| Compound | Symmetry | System | Theory | Remark | Surface energy [J m⁻²] |
|---|---|---|---|---|---|
| cubic calcium fluoride hydride (CaHF) | F-43m | (110) face, slab thickness = 7.6 Å | DFT (PBE) | doubtful: it includes the strain energy of another functional's geometry | 0.53 |